First-principles data

formula, space group, method, calculated band gap [eV]
orthorhombic CaZrO3, Pnma, PBEsol, 4.0